formula, symmetry, system, theory, migration barrier for Li by vacancies [eV]
LiCoMnO4, Imma, "ion: Li, by: vacancy, directions: 1", "r2SCAN+U (on a learned potential's structures, which DFT didn't relax again where its forces were small, with any size correction from that potential's own relaxations)", 0.33
LiZnN, F-43m, "ion: Li, by: vacancy, directions: 1", "r2SCAN (on a learned potential's structures, which DFT didn't relax again where its forces were small, with any size correction from that potential's own relaxations)", 1.65
Li2UO4, Pbam, "ion: Li, by: vacancy, directions: 1", "r2SCAN (on a learned potential's structures, which DFT didn't relax again where its forces were small, with any size correction from that potential's own relaxations)", 0.14